Calculations on Pb₂GeSi₇ (space group Imm2) with SCAN+rVV10 yield a density of states within about 0.2 eV of the Fermi level of 0.050 states/eV per atom.
With r2SCAN, we obtain for CaLaCoNi (space group Amm2) a density of states within about 0.2 eV of the Fermi level of 0.637 states/eV per atom and a mean Fermi velocity of 2.376 10⁵ m/s.
With r2SCAN, we obtain for LaAl (space group P6₃/mmc) (on the lattice of SrAl) a density of states within about 0.2 eV of the Fermi level of 1.455 states/eV per atom.
With r2SCAN, we obtain for MoZn₂Al (space group P4/mmm) a density of states within about 0.2 eV of the Fermi level of 0.551 states/eV per atom and a mean Fermi velocity of 3.792 10⁵ m/s.
Calculations on Sr2Au (space group Pnnm) (+2.4% biaxial strain in the (010) plane, other dimensions held) with r²SCAN+SOC yield a density of states within about 0.2 eV of the Fermi level of 0.597 states/eV per atom, an energy relative to the unstrained cell of 6.483 meV/atom and a mean in-plane stress, positive in tension of 0.994 GPa.
Calculations on Nb₃Pd₂ (space group I4/mmm) (+3% biaxial strain in the (001) plane) with r2SCAN yield a density of states within about 0.2 eV of the Fermi level of 0.875 states/eV per atom, an energy relative to the unstrained cell of 30.54 meV/atom and a mean in-plane stress, positive in tension of 9.073 GPa.
Calculations on Ti3S2Se4 (space group P3m1) with optB88-vdW yield a density of states within about 0.2 eV of the Fermi level of 0.257 states/eV per atom.
With LDA (VWN), we obtain for PdCoO₂ delafossite (+1% uniaxial strain along [0001]) a density of states within about 0.2 eV of the Fermi level of 0.205 states/eV per atom and a mean Fermi velocity of 4.314 10⁵ m/s.
Calculations on Ir₄NiSi₂ (space group R3̄m) (+3% biaxial strain in the (0001) plane) with PBEsol yield a density of states within about 0.2 eV of the Fermi level of 0.635 states/eV per atom, an energy relative to the unstrained cell of 36.07 meV/atom and a mean in-plane stress, positive in tension of 13.68 GPa.
Calculations on CaYCuAl (space group F4̄3m) with WC yield a density of states within about 0.2 eV of the Fermi level of 0.631 states/eV per atom and a mean Fermi velocity of 4.556 10⁵ m/s.
Calculations on MnCo₂Pd (space group P4mm) (at 6 GPa) with r2SCAN yield a density of states within about 0.2 eV of the Fermi level of 0.613 states/eV per atom, a mean Fermi velocity of 3.407 10⁵ m/s, a spin polarisation near the Fermi level of -55.32 % and a largest spin moment on one atom of 3.767 μB.
With vdW-DF-cx, we obtain for Cd₂SnSiAs₄ (space group I4̄2m) a density of states within about 0.2 eV of the Fermi level of 0.118 states/eV per atom.
With PBEsol, we obtain for V₃W (space group P4/mmm) a density of states within about 0.2 eV of the Fermi level of 1.385 states/eV per atom, a mean Fermi velocity of 3.975 10⁵ m/s, a Drude plasma energy (mean over directions) of 7.620 eV, a Drude plasma energy (in the basal plane) of 7.546 eV, a Drude plasma energy (along c) of 7.766 eV and a resistivity times mean free path, ρλ (mean over directions) of 4.308 10⁻¹⁶ Ω m².
With r2SCAN, we obtain for CaCu4In (space group F-43m) (-1.5% uniaxial strain along [001]) a density of states within about 0.2 eV of the Fermi level of 0.450 states/eV per atom, an energy relative to the unstrained cell of 1.151 meV/atom and a uniaxial stress, positive in tension of -1.493 GPa.
With LDA, we obtain for IrCu (space group Pm3̄m) a density of states within about 0.2 eV of the Fermi level of 1.706 states/eV per atom, a mean Fermi velocity of 3.214 10⁵ m/s, a shear modulus (Hill average) of 63.04 GPa, a Young's modulus (Hill average) of 176.3 GPa, an elastic constant C11 of 304.6 GPa and an elastic constant C12 of 282.9 GPa.
With LDA (VWN), we obtain for LuZr3 (space group P-6m2) a density of states within about 0.2 eV of the Fermi level of 1.100 states/eV per atom and a mean Fermi velocity of 2.396 10⁵ m/s.
With r²SCAN+rVV10, we obtain for BaMg₄Ga₂Pb (space group P4/mmm) a density of states within about 0.2 eV of the Fermi level of 0.320 states/eV per atom.
Calculations on V₃In (space group Pm3̄n) with vdW-DF3-opt1 yield a density of states within about 0.2 eV of the Fermi level of 1.938 states/eV per atom.
Calculations on SrAlPt₂Ga₄ (space group Amm2) (on the lattice of SrMgPt2Ga4) with PBEsol yield a density of states within about 0.2 eV of the Fermi level of 0.373 states/eV per atom.
Calculations on La2IrTe (space group R-3m) with HSE03 yield a density of states within about 0.2 eV of the Fermi level of 0.621 states/eV per atom, a mean Fermi velocity of 4.222 10⁵ m/s, a shear modulus (Hill average) of 30.45 GPa, a Young's modulus (Hill average) of 79.27 GPa, an elastic constant C11 of 106.5 GPa and an elastic constant C12 of 43.21 GPa.
With vdW-DF3-opt2, we obtain for CaHfPt₂Sn (space group I4̄m2) a density of states within about 0.2 eV of the Fermi level of 0.621 states/eV per atom.
Calculations on yuanjiangite (AuSn) (+1.2% biaxial strain in the (0001) plane) with HSE06 yield a density of states within about 0.2 eV of the Fermi level of 0.318 states/eV per atom, a mean Fermi velocity of 11.63 10⁵ m/s, an energy relative to the unstrained cell of 3.218 meV/atom and a mean in-plane stress, positive in tension of 1.607 GPa.
With mBEEF, we obtain for BaAu₂GaGe (space group I4̄m2) a density of states within about 0.2 eV of the Fermi level of 0.425 states/eV per atom.
With TPSS, we obtain for PtAlPb (space group F-43m) a density of states within about 0.2 eV of the Fermi level of 0.320 states/eV per atom and a mean Fermi velocity of 10.00 10⁵ m/s.
Calculations on BaCaGa (space group I4mm) with r2SCAN yield a density of states within about 0.2 eV of the Fermi level of 0.740 states/eV per atom, a mean Fermi velocity of 4.095 10⁵ m/s, a Drude plasma energy (mean over directions) of 3.472 eV, a Drude plasma energy (in the basal plane) of 3.749 eV, a Drude plasma energy (along c) of 2.836 eV and a resistivity times mean free path, ρλ (mean over directions) of 20.59 10⁻¹⁶ Ω m².
Calculations on AgAuTe₂ (space group C2/m) with vdW-DF3-opt1 yield a density of states within about 0.2 eV of the Fermi level of 0.306 states/eV per atom and a mean Fermi velocity of 6.057 10⁵ m/s.
With OFR2, we obtain for WAs₂ (space group C2/m) (+3% uniaxial strain along [010]) a density of states within about 0.2 eV of the Fermi level of 0.434 states/eV per atom, an energy relative to the unstrained cell of 8.003 meV/atom and a uniaxial stress, positive in tension of 4.788 GPa.
With SCAN, we obtain for L12 PtPd₃ (space group Pm3̄m) (-1% biaxial strain in the (001) plane) a density of states within about 0.2 eV of the Fermi level of 1.710 states/eV per atom, an energy relative to the unstrained cell of 1.461 meV/atom and a mean in-plane stress, positive in tension of -1.898 GPa.
With HSE06, we obtain for In5N3P2 (space group R-3m) a density of states within about 0.2 eV of the Fermi level of 0.182 states/eV per atom.
Calculations on Mn3Si4 (space group I4/mmm) with LDA yield a density of states within about 0.2 eV of the Fermi level of 0.643 states/eV per atom.
With r2SCAN, we obtain for Mg₃Rh₄Al (space group P4/mmm) a density of states within about 0.2 eV of the Fermi level of 0.392 states/eV per atom.
With r2SCAN, we obtain for Ru₂AgCu₃ (space group Amm2) (at 1.5 GPa) a density of states within about 0.2 eV of the Fermi level of 1.118 states/eV per atom.